Relaxed structures from a DFT study of an extra Br atom in amorphous Ti37Al27C36

They can include metastable forms, forms that only their symmetry keeps from distorting, and reference structures, such as a clean host or a free molecule. Many lattices were held, and may come from another functional. Learned potentials proposed many of the starting structures, and made any amorphous part.

A cell of the glass with one added Br atom (30 Al, 1 Br, 40 C and 40 Ti atoms), relaxed in r2SCAN:
111
Lattice="11.2865 0.076 -0.1078 0.0751 11.1126 0.0638 -0.1044 0.0649 10.8659" pbc="T T T"
C 4.112 8.383 0.033
C 1.575 0.413 0.062
Ti 2.199 9.294 0.106
Ti 1.302 2.609 0.243
C 1.1 4.729 0.185
Ti 6.944 4.895 0.421
C 6.533 9.547 0.399
Ti 9.371 1.362 0.53
Al 3.234 6.76 0.489
Ti 10.334 4.506 0.64
C 10.083 10.576 0.643
Ti 6.51 0.427 0.725
Ti 10.722 8.518 1.009
C 1.336 7.533 1.054
Al 3.309 0.685 1.181
C 6.882 6.569 1.634
Al 7.647 8.438 1.603
C 10.473 2.803 1.854
Ti 4.597 9.277 1.912
Ti 0.639 10.907 1.995
C 8.133 1.162 2.136
Al 3.155 3.216 2.134
Ti 4.95 5.486 2.126
C 2.671 10.116 2.13
Al 8.479 3.228 2.214
Ti 1.423 5.695 2.18
Al 8.811 6.07 2.169
Br 5.94 3.152 2.256
C 3.276 6.532 2.499
Ti 9.173 10.346 2.525
C 10.992 9.189 2.937
Al 0.88 2.701 2.979
Ti 1.864 8.364 3.012
C 4.137 7.546 3.117
Ti 9.952 1.493 3.594
Al 5.017 0.36 3.749
Ti 6.363 7.168 3.657
C 0.604 0.722 3.751
Ti 10.152 4.458 3.891
Al 10.663 7.491 3.936
Al 6.933 9.795 3.925
Ti 7.417 1.43 4.112
C 1.209 6.526 4.137
Ti 2.586 11.118 4.128
C 8.96 6.368 4.165
C 8.649 3.139 4.337
Ti 3.56 5.999 4.54
C 8.767 10.771 4.477
C 5.71 5.449 4.562
Al 3.224 2.969 4.651
Ti 11.172 10.08 4.786
Al 1.248 4.738 5.039
Ti 4.13 8.715 4.956
C 1.987 9.374 5.042
Ti 7.654 4.952 5.16
C 6.265 8.459 5.313
Al 0.684 1.758 5.424
Ti 8.319 8.214 5.62
C 4.447 10.601 5.687
C 2.563 1.528 5.895
Al 5.21 4.04 5.87
Ti 1.496 7.604 5.945
C 10.54 8.17 5.939
C 10.877 4.646 5.998
Al 9.828 6.271 6.105
Ti 4.726 1.353 6.246
Ti 9.76 2.903 6.334
C 3.625 7.168 6.3
Al 8.66 11.193 6.363
Ti 5.71 6.805 6.476
C 7.94 6.434 6.782
Ti 2.624 10.533 6.824
Al 7.134 2.607 6.922
Ti 6.057 9.742 6.94
Al 3.002 5.434 7.137
Al 11.134 0.474 7.278
C 2.827 1.52 7.311
C 8.116 9.588 7.478
Ti 10.091 9.167 7.727
Al 0.262 5.079 7.912
Al 4.013 3.066 8.118
Al 1.336 2.701 8.193
Ti 8.208 4.973 8.269
C 1.649 6.532 8.316
Al 7.518 7.78 8.285
Ti 3.655 7.797 8.38
C 5.607 8.308 8.398
Al 1.333 8.671 8.353
Al 9.04 1.221 8.555
Al 5.895 1.026 8.814
C 2.918 9.784 8.825
Al 5.356 5.208 8.957
Al 10.316 3.308 9.226
Ti 2.793 0.771 9.34
C 10.05 5.408 9.252
C 7.119 6.082 9.544
C 2.719 2.86 9.742
Ti 2.598 4.848 9.694
C 0.04 8.923 9.742
Al 7.372 2.885 9.847
C 10.094 8.314 9.815
Ti 4.862 9.909 9.767
C 7.682 0.884 9.942
Al 11.222 11.032 9.96
Ti 0.451 6.657 10.14
Ti 8.352 9.864 10.173
Ti 8.851 6.846 10.4
C 4.622 0.796 10.5
Ti 5.91 7.586 10.568
Ti 4.529 2.97 10.717
C 4.503 5.284 10.85

A cell of the glass after its guest was taken out (30 Al, 40 C and 40 Ti atoms), relaxed in r2SCAN:
110
Lattice="11.2865 0.076 -0.1078 0.0751 11.1126 0.0638 -0.1044 0.0649 10.8659" pbc="T T T"
C 1.591 0.377 0.038
C 4.695 4.997 -0.004
Ti 2.193 9.225 0.104
Ti 1.382 2.562 0.17
C 1.151 4.686 0.233
Ti 6.799 4.973 0.369
C 6.534 9.552 0.391
Al 3.46 6.6 0.618
Ti 9.344 1.397 0.65
Ti 10.356 4.485 0.721
C 10.042 10.581 0.706
Ti 6.46 0.465 0.757
Ti 10.729 8.575 0.995
Al 3.365 0.598 1.104
C 1.419 7.477 1.135
Al 7.616 8.419 1.612
C 6.725 6.577 1.685
Ti 4.57 9.134 1.874
C 10.243 2.927 2.024
Ti 0.666 10.901 1.997
Al 3.176 3.111 2.058
C 2.712 10.096 2.123
C 8.055 1.146 2.242
Ti 1.444 5.706 2.175
Al 8.662 6.025 2.163
Al 8.023 3.227 2.296
Ti 5.281 4.901 2.524
C 3.612 6.197 2.517
Ti 9.08 10.328 2.614
Al 0.82 2.76 2.915
C 10.998 9.219 2.932
Al 5.07 1.693 3.062
C 3.999 7.506 3.124
Ti 1.817 8.423 3.05
Ti 9.967 1.528 3.603
Ti 6.274 7.281 3.645
C 0.687 0.773 3.696
Ti 10.113 4.417 3.849
Al 10.653 7.493 3.879
C 8.959 6.372 4.096
C 1.239 6.549 4.113
Ti 2.752 11.124 4.062
Ti 7.472 1.326 4.232
Al 5.926 10.239 4.17
C 8.645 3.063 4.466
Ti 3.515 5.944 4.545
Al 3.204 3.039 4.623
C 5.728 5.494 4.575
C 9.013 10.817 4.601
Ti 11.147 10.112 4.776
Ti 4.037 8.591 4.982
C 2.001 9.384 5.033
Al 1.159 4.761 5.058
Ti 7.659 4.952 5.096
C 6.24 8.483 5.311
Al 0.767 1.704 5.412
Ti 8.332 8.644 5.424
C 4.486 10.488 5.667
C 2.669 1.488 5.813
Al 5.232 4.046 5.862
Ti 1.445 7.613 5.947
C 10.53 8.223 5.876
Ti 4.825 1.279 6.039
C 10.754 4.767 6.001
Al 9.704 6.409 6.023
C 3.605 7.113 6.338
Al 8.604 0.12 6.41
Ti 9.881 2.919 6.391
Ti 5.739 6.776 6.448
C 7.881 6.37 6.752
Ti 2.678 10.513 6.778
Al 7.191 2.627 6.893
Ti 6.059 9.719 6.98
Al 2.955 5.392 7.149
C 2.924 1.488 7.231
Al 11.191 0.466 7.35
C 8.134 9.569 7.452
Ti 10.108 9.128 7.743
Al 0.185 5.139 7.905
Al 1.375 2.728 8.095
Al 4.067 2.996 8.068
Ti 8.223 4.949 8.248
Al 7.571 7.744 8.209
C 1.64 6.495 8.363
Ti 3.678 7.752 8.396
C 5.649 8.248 8.405
Al 1.351 8.663 8.36
Al 9.072 1.3 8.624
Al 5.97 0.988 8.765
C 2.95 9.75 8.799
Al 5.364 5.188 8.898
Ti 2.767 0.735 9.277
Al 10.362 3.35 9.281
C 10.07 5.401 9.316
C 7.159 6.064 9.543
C 2.737 2.83 9.667
Ti 2.639 4.826 9.72
C 10.133 8.311 9.813
C 0.101 8.894 9.797
Ti 4.862 9.899 9.77
C 7.696 0.899 9.992
Al 7.352 2.883 9.98
Al 11.195 11 10.024
Ti 0.514 6.633 10.21
Ti 8.341 9.909 10.205
C 4.63 0.759 10.376
Ti 8.909 6.828 10.365
Ti 5.957 7.627 10.499
Ti 4.53 2.884 10.717
C 4.017 8.344 10.866

A cell of the glass after its guest was taken out (30 Al, 40 C and 40 Ti atoms), relaxed in r2SCAN:
110
Lattice="11.2865 0.076 -0.1078 0.0751 11.1126 0.0638 -0.1044 0.0649 10.8659" pbc="T T T"
C 1.594 0.375 0.036
C 4.693 4.988 0.004
Ti 2.194 9.222 0.102
Ti 1.383 2.557 0.169
C 1.149 4.683 0.234
Ti 6.798 4.971 0.378
C 6.532 9.551 0.386
Al 3.466 6.595 0.62
Ti 9.342 1.402 0.654
Ti 10.352 4.485 0.728
C 10.045 10.586 0.707
Ti 6.459 0.461 0.754
Ti 10.73 8.576 0.995
Al 3.369 0.594 1.101
C 1.421 7.475 1.134
Al 7.611 8.426 1.615
C 6.725 6.582 1.68
Ti 4.57 9.133 1.872
C 10.235 2.93 2.033
Ti 0.669 10.901 1.997
Al 3.168 3.102 2.058
C 2.713 10.093 2.12
C 8.053 1.146 2.245
Ti 1.444 5.703 2.172
Al 8.662 6.033 2.162
Al 8.021 3.226 2.296
Ti 5.275 4.886 2.533
C 3.624 6.198 2.519
Ti 9.082 10.331 2.61
Al 0.813 2.756 2.916
C 11.003 9.219 2.93
Ti 1.819 8.42 3.05
Al 5.074 1.7 3.053
C 3.998 7.505 3.128
Ti 9.963 1.525 3.614
Ti 6.281 7.275 3.648
C 0.685 0.772 3.697
Ti 10.109 4.417 3.848
Al 10.653 7.492 3.876
C 8.948 6.378 4.093
C 1.239 6.547 4.112
Ti 2.755 11.123 4.061
Ti 7.467 1.331 4.237
Al 5.923 10.24 4.166
C 8.642 3.062 4.472
Ti 3.513 5.943 4.549
Al 3.205 3.042 4.621
C 5.729 5.492 4.58
C 9.009 10.807 4.604
Ti 11.161 10.114 4.772
Ti 4.038 8.59 4.981
C 2.002 9.383 5.032
Al 1.153 4.761 5.063
Ti 7.658 4.946 5.103
C 6.247 8.485 5.308
Al 0.77 1.702 5.415
Ti 8.345 8.709 5.394
C 4.485 10.487 5.665
C 2.674 1.488 5.809
Al 5.231 4.044 5.865
Ti 1.442 7.612 5.947
C 10.524 8.23 5.867
Ti 4.825 1.279 6.034
C 10.742 4.784 6
Al 9.682 6.424 6.017
C 3.604 7.111 6.338
Al 8.63 0.134 6.413
Ti 9.895 2.923 6.396
Ti 5.74 6.778 6.449
C 7.868 6.344 6.764
Ti 2.677 10.512 6.777
Al 7.194 2.625 6.897
Ti 6.061 9.722 6.976
C 2.926 1.488 7.227
Al 2.955 5.389 7.151
Al 11.196 0.46 7.355
C 8.137 9.573 7.44
Ti 10.107 9.121 7.741
Al 0.178 5.148 7.902
Al 1.377 2.731 8.086
Al 4.072 2.991 8.069
Al 7.573 7.74 8.2
Ti 8.221 4.937 8.258
C 1.638 6.493 8.364
Ti 3.68 7.75 8.392
C 5.651 8.248 8.399
Al 1.351 8.664 8.359
Al 9.076 1.316 8.63
Al 5.973 0.979 8.764
C 2.951 9.749 8.796
Al 5.36 5.186 8.905
Ti 2.765 0.733 9.275
Al 10.373 3.357 9.288
C 10.07 5.402 9.323
C 7.156 6.058 9.548
C 2.736 2.828 9.664
Ti 2.636 4.825 9.724
C 10.133 8.313 9.815
C 0.101 8.894 9.798
Ti 4.86 9.895 9.767
C 7.699 0.899 9.994
Al 7.339 2.88 9.982
Al 11.195 11.001 10.026
Ti 0.511 6.633 10.209
Ti 8.342 9.911 10.206
C 4.629 0.755 10.371
Ti 8.907 6.83 10.363
Ti 5.96 7.626 10.498
Ti 4.528 2.88 10.718
C 4.019 8.34 10.864

A cell of the glass with one added Br atom (30 Al, 1 Br, 40 C and 40 Ti atoms), relaxed in r2SCAN:
111
Lattice="11.2865 0.076 -0.1078 0.0751 11.1126 0.0638 -0.1044 0.0649 10.8659" pbc="T T T"
C 1.53 0.401 0.045
Ti 2.171 9.264 0.101
Ti 1.317 2.614 0.244
C 1.073 4.702 0.183
C 6.521 9.532 0.35
Ti 6.897 4.889 0.383
Al 3.197 6.733 0.457
Ti 6.541 0.433 0.65
Ti 9.384 1.371 0.579
Ti 10.316 4.47 0.684
C 10.066 10.565 0.663
Ti 10.715 8.512 1.023
Al 3.233 0.655 1.061
C 1.324 7.502 1.071
C 6.883 6.582 1.581
Al 7.608 8.456 1.601
Ti 4.617 9.128 1.847
C 10.386 2.831 1.943
Ti 4.948 5.483 2.015
Ti 0.633 10.868 2.001
C 2.733 10.101 2.119
C 8.095 1.142 2.162
Al 3.3 3.14 2.202
Al 8.164 3.194 2.24
Ti 1.399 5.682 2.175
Al 8.77 6.051 2.17
C 3.291 6.48 2.485
Ti 9.134 10.35 2.555
C 11 9.183 2.944
Br 5.219 0.434 2.993
Al 0.904 2.707 2.976
Ti 1.893 8.342 3.016
C 4.135 7.496 3.14
Ti 9.945 1.49 3.555
Al 5.585 3.439 3.632
C 0.685 0.713 3.716
Ti 6.351 7.147 3.654
Ti 10.125 4.378 3.844
Al 10.659 7.468 3.91
Al 6.882 9.729 3.954
C 8.944 6.338 4.148
C 1.214 6.522 4.127
Ti 2.698 11.085 4.09
Ti 7.404 1.417 4.218
C 8.684 3.04 4.385
C 5.702 5.326 4.523
Ti 3.571 5.935 4.542
C 8.654 10.678 4.514
Al 3.162 3.06 4.78
Ti 11.21 10.052 4.794
Al 1.187 4.745 5.022
Ti 4.118 8.657 5.016
C 2.019 9.37 5.021
Ti 7.66 4.891 5.139
C 6.261 8.417 5.312
Al 0.732 1.658 5.422
Ti 8.326 8.22 5.605
C 2.628 1.477 5.861
Ti 1.49 7.581 5.938
C 10.552 8.148 5.916
C 4.502 10.506 5.858
C 10.829 4.629 5.994
Al 9.812 6.264 6.07
Ti 4.77 1.313 6.208
Al 5.23 4.128 6.163
C 3.622 7.129 6.296
Ti 9.816 2.842 6.353
Al 8.676 11.149 6.393
Ti 5.729 6.766 6.482
C 7.942 6.397 6.773
Ti 2.648 10.509 6.804
Al 7.185 2.518 6.907
Ti 6.074 9.701 6.969
Al 2.96 5.417 7.141
Al 11.162 0.406 7.288
C 2.846 1.477 7.29
C 8.141 9.547 7.512
Ti 10.097 9.096 7.739
Al 0.218 5.066 7.913
Al 3.971 3.009 8.123
Al 1.302 2.677 8.168
Ti 8.214 4.949 8.269
C 1.613 6.514 8.291
Al 7.528 7.736 8.273
Ti 3.645 7.768 8.398
C 5.605 8.256 8.402
Al 1.325 8.664 8.35
Al 9.064 1.23 8.567
Al 5.898 1.016 8.798
C 2.906 9.764 8.823
Al 5.338 5.185 8.921
Ti 2.749 0.739 9.294
Al 10.314 3.304 9.278
C 10.032 5.391 9.271
C 7.12 6.064 9.523
C 2.7 2.84 9.73
Ti 2.573 4.835 9.695
Ti 4.853 9.894 9.737
C 10.095 8.283 9.832
C 0.047 8.888 9.761
C 7.695 0.864 9.927
Al 7.367 2.855 9.935
Al 11.189 10.988 9.974
Ti 0.448 6.638 10.148
Ti 8.348 9.845 10.139
C 4.599 0.784 10.437
Ti 8.834 6.834 10.421
Ti 5.909 7.571 10.534
Ti 4.509 2.932 10.699
C 4.539 5.223 10.82
C 3.99 8.407 10.852

A cell of the glass with one added Br atom (30 Al, 1 Br, 40 C and 40 Ti atoms), relaxed in r2SCAN:
111
Lattice="11.2547 -0.2421 0.0529 -0.2423 11.3193 0.2202 0.0517 0.2274 10.7646" pbc="T T T"
Ti 7.371 -0.025 0.09
Ti 10.61 7.83 0.253
C 9.235 1.539 0.554
C 7.97 5.725 0.551
C 9.422 5.95 0.61
Ti 8.753 3.761 0.74
Ti 0.01 2.42 0.787
Ti 9.848 10.729 0.756
Al 3.253 1.693 0.911
Al 11.108 4.96 1.072
Ti 5.759 8.546 1.118
C 8.79 8.946 1.087
Ti 6.151 2.163 1.177
Al 3.85 6.196 1.17
Al 1.378 10.933 1.427
Al 2.984 8.765 1.649
C 5.796 10.511 1.701
C 0.043 0.69 2.007
Al 2.053 3.951 2.006
Ti 6.359 5.442 2.103
Ti 8.55 7.079 2.121
C 6.584 0.346 2.154
C 7.516 3.353 2.306
Al 1.497 6.774 2.267
C 9.594 9.054 2.268
C 6.688 7.632 2.749
Ti 7.496 9.76 2.842
Ti 8.833 1.377 2.861
Ti 4.093 10.852 2.857
C 6.298 3.3 3.047
C 10.934 1.357 3.08
Ti 4.264 2.913 3.2
Ti 1.776 1.376 3.414
Al 10.772 7.833 3.454
Al 4.842 7.906 3.502
Al 3.736 5.518 3.583
Ti 10.231 10.482 3.742
Al 11.111 5.142 3.821
Ti 8.597 4.282 3.921
C 9.43 6.392 3.907
C 3.983 1.062 3.966
Al 1.591 9.862 4.123
Ti 6.441 1.128 4.153
C 8.228 10.857 4.473
Ti 7.213 6.892 4.661
C 8.559 2.304 4.81
C 2.954 11.342 4.794
Ti 10.782 2.366 4.872
Al 2.048 4.133 5.01
Ti 6.065 4.236 4.951
C 4.026 4.146 5.085
C 1.583 2.266 5.287
C 8.684 9.749 5.315
Al 1.751 7.183 5.354
C 5.393 8.137 5.351
Ti 6.539 9.817 5.571
C 7.833 5.073 5.698
Ti 3.77 9.527 5.684
Ti 3.638 1.979 5.803
Al 9.465 6.346 5.926
Ti 4.45 6.435 5.929
Al 10.577 9.015 5.866
C 6.019 0.282 6.127
Ti 1.402 0.368 6.109
Ti 8.838 0.524 6.153
Al 0.056 5.015 6.428
C 6.324 7.719 6.376
Al 6.346 2.188 6.577
C 10.616 1.453 6.807
Ti 8.76 3.5 6.781
Al 1.466 9.306 7.048
C 5.127 10.485 7.05
Al 4.552 4.133 7.213
Ti 8.373 8.558 7.243
Ti 6.892 5.848 7.336
Ti 1.146 2.75 7.378
C 2.795 1.259 7.57
C 0.031 0.901 7.7
C 7.909 1.796 7.695
Al 2.23 5.301 7.742
Al 3.09 7.637 7.825
Ti 0.006 7.388 7.884
Al 3.371 10.767 8.052
Ti 5.647 8.634 8.227
C 8.527 10.414 8.245
Ti 6.58 11.312 8.442
C 7.986 4.585 8.454
C 7.322 7.443 8.733
Ti 10.572 10.057 8.746
Al 4.111 2.045 8.857
Ti 9.695 1.737 9.08
C 9.085 3.996 9.057
C 9.895 8.097 9.09
Ti 7 2.796 9.165
Al 11.033 4.344 9.153
Ti 1.532 0.87 9.276
Ti 8.925 6.252 9.334
C 0.51 2.755 9.506
C 8.768 11.016 9.549
C 5.686 1.289 9.835
Al 1.772 9.381 9.789
Ti 8.066 9.077 9.94
Al 2.209 3.74 10.014
C 6.115 9.857 9.972
Al 1.746 6.582 10.124
Al 3.978 8.146 10.124
Al 6.442 6.736 10.301
Br 5.306 4.555 10.469
C 0.345 10.434 10.619
C 8.084 2.19 10.738
Ti 4.407 10.928 10.652

A cell of the glass after its guest was taken out (30 Al, 40 C and 40 Ti atoms), relaxed in r2SCAN:
110
Lattice="11.2547 -0.2421 0.0529 -0.2423 11.3193 0.2202 0.0517 0.2274 10.7646" pbc="T T T"
Ti 7.395 -0.019 0.126
Ti 10.6 7.872 0.236
Al 4.383 4.262 0.451
C 7.917 5.75 0.534
C 9.226 1.545 0.561
C 9.366 5.982 0.572
Ti 8.699 3.779 0.73
Ti -0.026 2.424 0.771
Ti 9.881 10.736 0.753
Al 3.249 1.682 0.893
Al 11.044 4.967 1.013
Ti 5.814 8.619 1.063
C 8.785 8.951 1.088
Ti 6.163 2.166 1.195
Al 1.414 10.887 1.432
Al 3.069 8.748 1.64
C 5.841 10.511 1.786
Al 1.959 3.99 1.932
C 0.098 0.693 1.986
Ti 6.343 5.36 2.007
Al 1.51 6.77 2.082
Ti 8.522 7.084 2.111
C 6.605 0.357 2.229
C 7.527 3.344 2.329
C 9.624 9.04 2.253
C 6.652 7.612 2.708
Ti 8.811 1.353 2.893
Ti 7.531 9.741 2.868
Ti 4.112 10.924 2.922
C 10.943 1.337 3.069
Ti 4.261 3.043 3.069
C 6.363 3.365 3.164
Al 3.729 5.668 3.196
Ti 1.803 1.44 3.395
Al 10.8 7.8 3.424
Al 4.87 8.005 3.521
Al 11.039 5.14 3.715
Ti 10.272 10.472 3.725
Ti 8.505 4.244 3.948
C 9.39 6.386 3.886
C 4.012 1.193 4.026
Al 1.627 9.912 4.14
Ti 6.373 1.29 4.204
C 8.283 10.837 4.484
C 3.239 0.124 4.609
Ti 7.123 6.881 4.658
C 8.62 2.306 4.83
Al 1.984 4.276 4.847
C 3.935 4.323 4.771
Ti 10.785 2.341 4.876
Ti 5.949 4.287 5.012
C 1.591 2.372 5.272
C 8.707 9.752 5.332
Al 1.693 7.253 5.411
C 5.334 8.11 5.406
Ti 6.526 9.815 5.583
C 7.768 5.082 5.703
Ti 3.773 9.555 5.725
Ti 3.606 2.295 5.762
Ti 4.324 6.345 5.874
Al 9.413 6.37 5.897
Al 10.634 8.99 5.86
Ti 1.513 0.423 6.106
C 6.116 0.297 6.166
Ti 8.75 0.58 6.158
Al -0.043 5.006 6.369
C 6.285 7.738 6.424
Al 6.192 2.243 6.707
C 10.626 1.353 6.771
Ti 8.657 3.52 6.769
Al 1.522 9.339 7.127
C 5.132 10.508 7.069
Ti 8.387 8.601 7.258
Ti 1.081 2.791 7.352
Ti 6.903 5.915 7.367
C 2.882 1.439 7.587
Al 2.167 5.318 7.57
C 0.093 0.911 7.703
C 7.871 1.835 7.723
Ti -0.008 7.408 7.842
Al 3.104 7.606 8.031
Al 3.405 10.904 8.037
Al 4.711 4.569 8.069
C 8.521 10.445 8.257
Ti 5.618 8.564 8.372
C 7.966 4.634 8.501
Ti 6.545 11.332 8.465
C 7.319 7.47 8.803
Ti 10.613 10.09 8.764
Al 4.192 2.126 8.962
Ti 9.67 1.753 9.073
C 9.06 4.022 9.071
Al 11.014 4.372 9.096
C 9.901 8.15 9.062
Ti 6.945 2.843 9.208
Ti 1.569 0.94 9.262
Ti 8.969 6.3 9.306
C 0.48 2.789 9.496
C 8.791 11.037 9.549
C 5.718 1.268 9.92
Al 2.173 3.805 9.94
Ti 8.08 9.093 9.929
Al 1.96 9.406 9.904
Al 6.375 6.157 10.039
Al 1.573 6.553 10.037
C 6.13 9.859 9.99
Al 4.03 7.247 10.608
C 0.386 10.44 10.582
Ti 4.396 10.947 10.716
C 8.065 2.192 10.761

A cell of the glass with one added Br atom (30 Al, 1 Br, 40 C and 40 Ti atoms), relaxed in r2SCAN:
111
Lattice="11.2547 -0.2421 0.0529 -0.2423 11.3193 0.2202 0.0517 0.2274 10.7646" pbc="T T T"
Ti 7.409 -0.045 0.137
C 9.197 1.532 0.499
C 7.92 5.758 0.488
C 9.367 6.007 0.528
Ti -0.037 2.468 0.727
Ti 8.691 3.796 0.708
Al 3.19 1.751 0.804
Al 11.081 5.029 0.831
Ti 9.839 10.804 0.813
Al 3.914 6.296 1.013
C 8.611 9.07 0.987
Ti 5.732 8.646 1.094
Ti 6.141 2.143 1.2
Al 1.345 10.969 1.322
Al 2.975 8.826 1.684
C 5.837 10.562 1.827
Al 1.999 4.067 1.866
C 0.07 0.692 1.97
Ti 6.311 5.402 2.024
Al 1.479 6.804 2.033
Ti 8.481 7.126 2.011
C 9.544 9.056 2.118
C 6.657 0.361 2.311
C 7.496 3.376 2.297
C 6.63 7.644 2.683
Ti 4.011 11.005 2.729
Ti 8.703 1.399 2.824
Ti 7.563 9.723 2.901
Ti 4.205 3.072 3.026
C 10.849 1.287 3.06
C 6.322 3.398 3.116
Al 10.766 7.857 3.284
Ti 1.732 1.417 3.36
Al 4.838 7.928 3.491
Al 11.094 5.1 3.591
Al 3.629 5.66 3.556
C 9.471 6.372 3.73
C 3.93 1.219 3.835
Ti 10.215 10.459 3.754
Ti 8.492 4.374 3.897
Al 1.666 9.884 3.913
Ti 6.247 1.346 4.192
C 3.156 0.131 4.432
C 8.54 2.342 4.746
Ti 7.301 7.304 4.658
Ti 10.716 2.382 4.799
Al 1.937 4.046 4.785
C 8.381 10.62 4.8
Ti 5.907 4.421 4.925
C 8.286 9.185 4.865
C 3.888 4.209 4.983
Al 1.871 7.286 4.962
C 1.513 2.208 5.282
C 5.412 8.409 5.317
C 7.69 5.205 5.64
Ti 3.885 9.809 5.613
Ti 3.635 1.99 5.726
Al 9.398 6.32 5.77
Ti 4.379 6.696 6.003
Ti 6.703 9.999 5.976
C 5.735 0.422 6.082
Ti 8.665 0.84 6.143
Ti 1.473 0.33 6.165
Al -0.034 5.014 6.225
Br 10.909 9.299 6.286
C 6.229 7.865 6.397
Al 6.172 2.367 6.627
C 10.529 1.479 6.786
Ti 8.616 3.672 6.769
Al 4.285 4.215 7.106
Ti 8.42 8.391 7.187
C 5.028 10.637 7.153
Ti 1.151 2.84 7.305
Ti 6.708 5.909 7.375
C 2.771 1.289 7.541
Al 2.029 5.622 7.5
Al 2.617 8.24 7.459
C 0.018 1.021 7.679
C 7.755 1.954 7.695
Ti -0.08 7.46 7.805
C 8.181 10.399 7.889
Al 3.26 10.768 8.093
Ti 6.618 0.176 8.287
Ti 5.555 8.664 8.258
C 7.827 4.681 8.483
Ti 10.332 10.217 8.644
C 7.283 7.489 8.698
Al 4.074 2.135 8.819
Al 4.141 6.195 8.851
Ti 9.571 1.816 9.01
C 8.955 4.079 9.04
Al 10.916 4.41 8.963
C 9.803 8.217 9.013
Ti 1.455 0.963 9.221
Ti 6.881 2.942 9.236
C 8.536 11.089 9.194
Ti 8.914 6.303 9.28
C 0.456 2.871 9.433
Al 1.548 9.463 9.614
Ti 7.949 9.155 9.799
C 5.62 1.373 9.902
Al 2.139 3.941 9.866
Al 1.604 6.768 9.919
C 6.003 9.923 9.97
Al 3.781 8.443 10.07
Al 6.366 6.521 10.195
C 0.223 10.538 10.518
C 8.028 2.193 10.722
Ti 4.323 11.058 10.671
Al 4.657 4.26 10.811
Ti 10.536 8.205 10.941

A cell of the glass with one added Br atom (30 Al, 1 Br, 40 C and 40 Ti atoms), relaxed in r2SCAN:
111
Lattice="11.3664 -0.0949 0.0507 -0.0929 10.8277 -0.1301 0.0489 -0.1298 11.0507" pbc="T T T"
Al 2.694 7.549 -0.03
Al 2.199 10.494 0.042
Al 11.181 8.63 0.142
Al 8.43 9.002 0.058
Al 6.626 0.978 0.225
C 10.293 1.8 0.179
Al 9.392 3.799 0.335
Al 9.556 6.563 0.385
Al 2.194 2.398 0.537
Ti 6.887 3.819 0.982
Al 4.788 8.848 1.122
C 5.507 2.32 1.25
Al 8.797 1.393 1.53
Ti 6.987 6.998 1.551
C 5.565 5.258 1.719
Ti 0.591 6.703 1.706
Ti 4.39 0.628 1.779
Ti 11.201 0.021 1.87
Ti 11.117 2.846 2.033
C 0.239 8.91 2.046
Ti 4.269 3.544 2.22
Ti 2.3 9.038 2.247
Ti 7.015 10.006 2.273
Ti 3.976 6.54 2.39
C 9.142 10.543 2.505
Al 1.974 4.595 2.592
Ti 9.636 8.481 2.609
C 5.951 8.259 2.661
C 0.011 4.893 2.793
Al 2.201 1.627 2.86
Al 6.402 2.201 3.124
Al 9.074 5.951 3.104
C 1.926 7.034 3.195
C 0.281 1.47 3.348
C 5.81 0.388 3.403
Al 8.628 3.375 3.373
C 2.932 10.736 3.477
Ti 6.221 5.115 3.686
C 10.372 4.322 3.791
C 8.563 9.971 3.763
Ti 4.68 9.517 3.932
Al 0.499 8.519 4.078
C 5.11 3.392 4.209
Ti 9.77 0.945 4.333
C 2.483 9.613 4.328
C 4.648 6.427 4.358
C 10.036 7.294 4.375
Ti 0.641 5.97 4.517
Ti 7.253 7.779 4.507
Ti 4.272 1.473 4.613
Ti 0.776 3.159 4.583
Ti 1.12 0.262 4.871
C 8.091 2.133 4.924
Ti 2.951 7.547 4.918
Ti 3.398 4.517 4.96
Ti 7.021 0.103 5.128
C 5.083 7.673 5.069
C 10.627 4.35 5.325
Ti 9.614 9.124 5.545
Ti 6.635 3.444 5.735
C 7.358 5.669 5.652
C 2.239 1.81 5.804
C 5.076 -0.008 6.003
Ti 9.582 5.994 6.02
C 2.01 6.012 6.064
C 10.669 0.305 6.168
C 2.063 3.18 6.245
C 7.577 9.002 6.191
C 7.816 1.64 6.348
Ti 5.305 6.012 6.338
Ti 9.373 3.13 6.528
Ti 5.556 8.94 6.639
C 3.228 5.709 6.707
Al 0.553 7.506 6.777
C 7.869 4.89 6.89
Ti 3.278 0.309 6.981
Ti 0.62 4.675 7.139
Ti 0.536 1.854 7.187
Al 5.763 1.465 7.346
Al 0.218 10.112 7.294
Al 9.057 0.402 7.359
Ti 7.612 7.127 7.377
Br 3.132 8.674 7.361
C 8.398 9.218 7.412
C 10.7 6.28 7.874
Ti 3.247 3.489 7.974
C 10.59 3.156 8.184
C 5.701 6.905 8.164
C 4.102 1.372 8.57
Ti 9.912 8.195 8.642
Ti 6.418 4.513 8.726
Ti 9.39 4.893 8.748
Ti 3.624 6.197 8.688
C 1.779 4.761 8.966
Al 7.49 10.062 9.048
Al 2.175 1.205 9.223
Al 1.469 8.823 9.187
Al 9.362 1.97 9.36
C 4.434 4.462 9.517
Ti 0.546 6.284 9.589
Al 5.427 8.18 9.678
Al 4.567 10.662 9.698
Ti 0.437 3.422 9.815
C 8.052 3.468 9.887
Al 7.549 6.628 9.949
C 6.824 2.828 9.972
Al 11.112 0.071 10.084
Ti 4.861 2.564 10.255
C 10.722 4.934 10.694
Al 2.752 4.667 10.813
Al 5.175 5.744 10.94
